DFT results

| crystal | system | functional | remark | dopant or impurity segregation energy, bulk W substitutional site as zero (negative if trapped) [eV] |
|---|---|---|---|---|
| S at the Σ3 (112)[1-10] symmetric tilt grain boundary in bcc W | substituting on the most compressed W site, one solute atom per 0.74 nm² | DFT-r2SCAN | this method missed its lab check | -0.16 |